r2SCAN run on molybdenum hemicarbide (Mo2C) (Pbcn), ζ-Fe2N-type structure, axes a < c < b, in tension along [100], other stresses relaxed finished: transverse strain (along [010], at 13.8% tensile strain) = -4.3 %, transverse strain (along [010], at 15% tensile strain) = -5.1 %, transverse strain (along [010], at 15.3% tensile strain) = -5.7 %, transverse strain (along [010], at 15.6% tensile strain) = -6.2 %, transverse strain (along [010], at 16.2% tensile strain) = -6.6 %, transverse strain (along [010], at 17.5% tensile strain) = -7.3 %
PBEsol on r²SCAN geometries run on substitutional rhenium on an ruthenium site in a-Ru80P20, mean over sites (remark: not checked against measurements; a learned potential made the glass; sites were chosen for an easy hop of the host's atom) finished: binding energy to a neighbouring Ru vacancy (positive if they attract) = -0.04 eV, barrier to hop into a neighbouring Ru vacancy = 1.10 eV
r²SCAN+rVV10 run on surface-hydroxylated (111)-oriented MgO with 13.1 OH/nm² in bridging positions, modified by adsorption of 8.7 HCl/nm², 0.92 nm² cell (remark: a rebuilt layer, which a real surface needn't reach; from a provisional projection) finished: mean ICOHP of the intact back bonds to O before the modification (surface Mg bonded to 1 Cl of the added atoms) = -1.42 eV, mean ICOHP of the intact back bonds to O after the modification (surface Mg bonded to 1 Cl of the added atoms) = -1.39 eV
B2GP-PLYP-D3(BJ)//ωB97X-D3(BJ) run on gas-phase ion-pair formation e⁻ + AsMe2(tBu) → AsMe2⁻ + tBu⁺ + e⁻ (remark: not checked against measurements) finished: thermochemical threshold energy at 0 K = 8.54 eV
DD-r²SCAN run on sapphire (aluminum(III) oxide), H_i-C_O complex, net spin 0 μB at charge +1 and 1 μB at charge 0 finished: mass-weighted displacement ΔQ between the charge states (+1/0) = 3.73 amu^½ Å, largest displacement of an atom between the charge states (+1/0) = 0.68 Å
r²SCAN on HSE06 geometries run on zinc-blende gallium monoarsenide (F-43m), V_As-Zn_Ga complex, charge -1, spin 1/2, about Cs symmetry, nucleus: Zn with 3 As at 2.39 to 2.40 Å, part of the defect, 4.12 Å from the atom with the most spin (remark: this charge is never the stable one) finished: quadrupole coupling eQVzz/h of ⁶⁷Zn = 53.0 MHz, net spin on the atom (in its Voronoi cell) = 0.004 electrons
DD-PBE0 on HSE06 geometries run on indium gallium zinc oxide (InGaZnO4) (P2/m), V_O defect, Ga and Zn ordered in rows, charge +1, spin 1/2, on the O site with 3 In and 1 Zn at a mean 2.12 Å, about Cs symmetry, nucleus: Ga with 5 O at 1.86 to 2.13 Å, 3.59 Å from the atom with the most spin, mean of 2 alike (remark: this charge is never the stable one; the isotropic part lacks core polarization) finished: isotropic ⁶⁹Ga hyperfine coupling a = 49.9 MHz, axial ⁶⁹Ga hyperfine coupling b (A∥ = a + 2b) = 1.40 MHz
ωB97M-V/SMD//B3LYP-D4 run on Ge–Ge bond oxidation in Ge(GeH3)2(OH)-GeH3 (a germanium cluster model) by H2SO5 in aqueous solution, 3 further explicit waters, etchant at 1 mol/L, its parts already together, one-step oxidation (remark: this method missed its lab check; probably too high, as this functional overestimates saddles with a long O-O bond) finished: electronic energy of the transition state relative to the separated reactants (2 Ge-O bonds form, Ge-Ge breaks, O-O breaks and H transfer) = 53.6 kJ/mol
harmonic transition-state theory on rev-vdW-DF2 run on reaction Co(acac)2* → Co(CH3C(O)CHC(CH2)O)(acac)* + H* on Si-terminated CoSi2(111) precovered with 6.1 Co per nm², 1.49 nm² cell, acac: acetylacetonate (remark: this method missed its lab check on clean surfaces' barriers; may be too fast, as any rise to the separated fragments isn't counted) finished: log10 of the forward rate constant in s⁻¹ (200 °C) = 7.3, log10 of the forward rate constant in s⁻¹ (300 °C) = 8.1, log10 of the forward rate constant in s⁻¹ (400 °C) = 8.7, log10 of the reaction probability per collision from the gas (300 °C) = 0.0
transition-state theory on r²SCAN+rVV10 run on germanium (100) surface in the 2×1 reconstruction with one bromine atom at each end of every dimer, etch step (*Ge)2GeBr2 + HBr(g) → (*Ge)GeBr3 + *GeH (HBr breaking the Ge-Ge back bond; once the site has reacted with 1 HBr), 1.28 nm² cell (remark: this method missed its lab check on barriers; a higher saddle may lie on the way; includes the strain of a crowded layer) finished: log10 of the rate of crossing the barrier in s⁻¹ (from the gas at 1 Torr, per free site, 25 °C) = -19.7, log10 of the rate of crossing the barrier in s⁻¹ (from the gas at 1 Torr, per free site, 250 °C) = -10.1, log10 of the rate of crossing the barrier in s⁻¹ (from the gas at 1 Torr, per free site, 600 °C) = -4.9, log10 of the rate constant of crossing the barrier in s⁻¹ (from the adsorbed state, 25 °C) = -14.1, log10 of the rate constant of crossing the barrier in s⁻¹ (from the adsorbed state, 250 °C) = -3.1
PBEsol run on TiSi2 (Fddd), randomly placed Pt atoms on Ti sites, 2.9 per 100 lattice sites, or 9% of the Ti sites finished: shortest distance from Pt to the nearest Pt = 3.38 Å, shortest distance from Pt to the nearest Ti = 3.05 Å, shortest distance from Pt to the nearest Si = 2.48 Å, shortest distance from Ti to the nearest Ti = 3.13 Å, shortest distance from Ti to the nearest Si = 2.48 Å, shortest distance from Si to the nearest Si = 2.43 Å
r²SCAN on HSE06 geometries run on β-Ga2O3 (C2/m), C on O's site next to S on O's site, charge +1, spin 1/2, on the O site with 3 Ga at a mean 1.91 Å and the O site with 3 Ga at a mean 1.91 Å, about C1 symmetry (remark: this charge is never the stable one) finished: net spin on all the C atoms = 0.65 electrons, net spin on all the Ga atoms = 0.08 electrons, net spin on all the O atoms = 0.16 electrons, net spin on all the S atoms = 0.11 electrons
TASK run on O_i near the SiO2/Si0.75Ge0.25(001) interface, Si0.75Ge0.25 coherently strained to Si, 1.7 Å into the Si0.75Ge0.25 from interface 1, bonded to 3 Si at charge +2, bonded to 2 Si at charge 0 (remark: one site in one model; shallow levels aren't counted) finished: stable charge across the gap of Si0.75Ge0.25 = 0.00 e
transition-state theory with Eckart tunneling on PBE0-D3(BJ)//ωB97X-D3(BJ) run on the gas-phase ligand exchange ScBr3 + SiCl4 → ScBr2Cl + SiBrCl3 (remark: not checked against measurements) finished: log10 of the rate constant in cm³ molecule⁻¹ s⁻¹ (100 °C, high-pressure limit) = -20.1, log10 of the rate constant in cm³ molecule⁻¹ s⁻¹ (200 °C, high-pressure limit) = -19.0, log10 of the rate constant in cm³ molecule⁻¹ s⁻¹ (300 °C, high-pressure limit) = -18.2, log10 of the rate constant in cm³ molecule⁻¹ s⁻¹ (400 °C, high-pressure limit) = -17.6
DD-PBE0 on HSE06 geometries run on monoclinic hafnium(IV) oxide (P2_1/c), Zr_Hf-F_O complex, charge 0, spin 1/2, on the O site with 3 Hf at a mean 2.08 Å, about C1 symmetry, nucleus: Hf with 7 O at 2.05 to 2.28 Å, 3.57 Å from the atom with the most spin (remark: hardly checked against measurements for such a metal; the isotropic part lacks core polarization) finished: isotropic ¹⁷⁷Hf hyperfine coupling a = 8.64 MHz, axial ¹⁷⁷Hf hyperfine coupling b (A∥ = a + 2b) = 0.33 MHz
rev-vdW-DF2 run on cyclo[C(CC)CHCHCHCH] adsorbed on Mo(110) precovered with 10.7 O per nm², 1.12 nm² cell (remark: this method missed its lab check on clean surfaces; the layer rearranges into a higher form than its reference, and a lower one may exist; the layer has a lower arrangement that the search missed) finished: formation energy (against CH4(g) and H2(g)) = 8.16 eV, change in adsorption energy from the clean surface (positive if weaker) = 2.40 eV
PBEsol on rescaled r²SCAN geometries run on rhodium aluminide (RhAl) (Pm-3m), freestanding (110) thin film (t = 5.05 nm), 24 atomic layers, 300 K, current along [1-10] (remark: not checked against measurements) finished: ballistic conductance per width (Fermi level shifted by -0.2 eV) = 22.4 G₀/nm, ballistic conductance per width (Fermi level shifted by -0.1 eV) = 23.0 G₀/nm, ballistic conductance per width (Fermi level shifted by +0.1 eV) = 27.0 G₀/nm, ballistic conductance per width (Fermi level shifted by +0.2 eV) = 31.9 G₀/nm
PBEsol run on α-quartz SiO2(0001) with 9.7 geminal SiOH/nm², band of the Si-O stretch of OH bonded to Hf and Si (one mode per cell) at the reacting site after the step O-H* + HfCl4 → O-HfCl3* + HCl, 1.4 nm² cell (remark: such values missed their lab check in r2SCAN+rVV10; the product may have lower forms; less sure, as it couples to atoms that were held) finished: harmonic wavenumber = 803 cm-1
r2SCAN run on orthorhombic Pmc2₁ MgZnO2 with Hf at 2.6×10²¹ cm⁻³ on 12.5% of Zn sites, ordered alloy, periodic array of neutral dopants, at the undoped r2SCAN lattice, no spin-orbit coupling (remark: not checked against measurements; the host is distorted throughout the cell) finished: shift of the valence band edge on doping (aligned at the host's cores) = -0.199 eV, spectral weight kept by the valence band edge = 63 %, share of the valence band edge on Hf = 0.5 %
r²SCAN+rVV10//rev-vdW-DF2 run on CH3CCHC(CH3)O* on Al/Cu-terminated η2-CuAl(001), Miller indices in the b < c < a setting (remark: the same calculation in rev-vdW-DF2 missed its lab check) finished: formation energy (against CH4(g), H2O(g) and H2(g)) = 4.28 eV
r²SCAN on HSE06 geometries run on hexagonal lanthanum sesquioxide (P-3m1), V_O-F_O complex, charge -2, spin 3/2, on the O site with 6 La at a mean 2.73 Å and the O site with 4 La at a mean 2.39 Å, about Cs symmetry, nucleus: La with 6 O at 2.40 to 3.05 Å, 3.76 Å from the atom with the most spin (remark: the ground state is unsure) finished: net spin on the atom (in its Voronoi cell) = 0.365 electrons
r²SCAN+rVV10 run on pristine Ru(0001) slab, band of the skeletal bend at C bonded to two C and O (mixed with the rock of CH3 bonded to C; the 2nd highest in wavenumber of 4 such; 2 modes per cell) at the reacting site after the step Cu(acac)2 → Cu(acac)* + acac*, 1.0 nm² cell (remark: not checked against measurements; the product may have lower forms) finished: infrared intensity (per cell, field normal to the surface) = 3.3 km/mol
optB88-vdW on rev-vdW-DF2 geometries run on bare Au(111), ordered monolayer of the alkyne C6H10 (R-C≡CH → RCC* + ½ H2, R = butyl), 3.92 molecules per nm², 2 per cell (remark: this kind of calculation missed its lab check; such changes were mostly too negative; noisy by about 0.05 eV; without the herringbone reconstruction) finished: change in work function on coating = -2.04 eV
ωB97X-D3(BJ) run on the transition state of the gas-phase protolysis RuCl4 + H2O2 → Ru(OOH)Cl3 + HCl, singlet path (remark: spin-contaminated) finished: Ru-Cl distance (breaking bond) = 2.47 Å, Ru-Cl Mayer bond order (breaking bond) = 0.59, H-O distance (breaking bond) = 1.28 Å, H-O Mayer bond order (breaking bond) = 0.37, Ru-O distance (forming bond) = 2.03 Å, Ru-O Mayer bond order (forming bond) = 0.87
r²SCAN+rVV10 run on heterobilayer of ZrSSe atop HfSe2 obtained from AbC CbA stacking by shifting the upper layer 5/12 of the cell's long diagonal, Se-Zr-S from the bottom, sites lettered from the bottom, anions in capitals, strained to a common lattice, AbC AcB is at 1/3 (remark: not checked against measurements) finished: energy relative to AbC AcB stacking = 7.31 meV per unit cell, interlayer spacing between the facing atomic planes = 3.235 Å, electrostatic potential step (vacuum above minus below) = 88.7 mV
LDA run on MoSe2 (5 layers) in stacking configuration AbA→BcB→CaC→AbA→CaC, sites lettered from the bottom, anions in capitals (remark: not checked against measurements) finished: mean electrostatic potential at layer 2's atoms minus layer 1's (from the bottom) = -53.7 mV, mean electrostatic potential at layer 3's atoms minus layer 2's (from the bottom) = -68.8 mV, mean electrostatic potential at layer 4's atoms minus layer 3's (from the bottom) = -64.4 mV, mean electrostatic potential at layer 5's atoms minus layer 4's (from the bottom) = 49.7 mV
PBEsol with a finer k-mesh on r²SCAN+rVV10 geometries run on ferroelectric Pca2_1 Hf0.5Zr0.5O2(001) film sandwiched between O-terminated RuO2(100) electrodes under short-circuit conditions, 8 cation planes thick, ordered alloy, rutile RuO2 strained to fit the film, abrupt single-domain model, polarization counted from cubic fluorite, with 1/2 H added for each outermost cation at its top interface, at the top electrode (remark: the same calculation in r2SCAN+rVV10 missed its lab check; an electrode reconstructed; sensitive to spin; includes any change in the interface's bonding) finished: change in the electron barrier on polarization switching (pointing away from the electrode minus toward it) = 0.75 eV
r2SCAN run on La at the coincidence interface of Cu(111) with N-terminated TiN(111), one solute atom per 0.66 nm², matched at 4:3 surface cells, rotated by 30°, TiN strained by -2.4% and -2.4% (remark: not checked against measurements; an idealized interface, with no sites tried inside the TiN; may depend strongly on the coverage; the two sides sheared, so it depends on the coverage) finished: free-surface segregation energy from a substitutional site in bulk Cu (negative if bound) (solute on the Cu fracture surface) = -3.28 eV
r²SCAN on HSE06 geometries run on monoclinic zirconium(IV) oxide, V_O-Ca_Zr complex, charge +1, spin 1/2, on the O site with 3 Zr at a mean 2.09 Å, about C1 symmetry, nucleus: O with 2 Zr at 2.15 to 2.25 Å and 1 Ca at 2.27 Å, with the most spin (remark: this charge is never the stable one) finished: quadrupole coupling eQVzz/h of ¹⁷O = -13.1 MHz, net spin on the atom (in its Voronoi cell) = 0.749 electrons
r2SCAN run on a Si dangling bond (backed by two Si and one O) near the interface of SiO2 on Si(001) (model 3), 0.7 Å into the Si from interface 2, total charge 0, reaction: Si-H + H′2 → Si-H′ + HH′ (remark: one path at one site in one model; the products have a lower arrangement; only H's modes are counted; the same calculation in HSE06 missed its lab check) finished: zero-point correction to the forward barrier (with hydrogen) = -0.071 eV, zero-point correction to the forward barrier (with deuterium) = -0.050 eV, zero-point correction to the reverse barrier (with hydrogen) = -0.054 eV, zero-point correction to the reverse barrier (with deuterium) = -0.038 eV, zero-point correction to the reaction energy (with hydrogen) = -0.017 eV, zero-point correction to the reaction energy (with deuterium) = -0.012 eV
transition-state theory on PBEsol with r²SCAN+rVV10's prefactor run on isolated Bi adatom at the A step of stepped Al(111) (square microfacet) (remark: the same calculation in r2SCAN+rVV10 missed its lab check on barriers) finished: rate per path of hopping on the terrace (25 °C) = 2.8e+09 s⁻¹, rate per path of hopping on the terrace (100 °C) = 9.8e+09 s⁻¹, rate per path of hopping on the terrace (250 °C) = 4.1e+10 s⁻¹
ωB97M-V/SMD//B3LYP-D4 run on aqueous cleavage of the Si-O bond of Si(OH)2F-OH by HO2⁻ (keeping its O-O bond), 3 further explicit waters, etchant at 1 mol/L, associative path (remark: this method missed its lab check) finished: electronic energy of the reactant complex relative to the separated reactants = -91.0 kJ/mol, electronic energy of the first transition state relative to the separated reactants (Si-O forms) = -63.3 kJ/mol, electronic energy of the intermediate relative to the separated reactants (adduct) = -94.4 kJ/mol, electronic energy of the second transition state relative to the separated reactants (Si-O breaks and H transfer) = -28.7 kJ/mol, electronic energy of the product complex relative to the separated reactants = -66.1 kJ/mol